Computed values

Ba7Zn6Hf4O21 (space group No. 216); r²SCAN; atomic volume 15 Å³ per atom
ilmenite NiTiO3 (space group R-3), (01-15) surface; r²SCAN; specific surface energy 1.2 J m-2
Cu2BN (space group No. 160); r²SCAN; K0 82 GPa
PdBe2 (space group Pnma); r²SCAN; magnetic moment per atom 0.0 μB/atom
Ba4Nb3O10 (space group I4/mmm); phonons alone in r2SCAN, at 300 K; conduction-electron mean free path at 300 K calculated with r2SCAN plus any correction for spin-orbit interaction 10.8 nm; phonon contribution to the electrical resistivity at 300 K at the r2SCAN level, with any spin-orbit coupling (SOC) correction included 20.18 micro-ohm cm
Ca2Mg2Cu6Zn9 (space group No. 166), (11-20)-oriented surface; r²SCAN; specific surface energy 1.2 J m-2
GdAgTi2O6 (space group No. 36); r²SCAN (remark: without LO-TO splitting); highest-frequency Γ mode without LO–TO splitting 816 cm^-1
MnCoIr4Al2 (space group No. 123); r²SCAN; magnetic moment per atom 0.0 μB/atom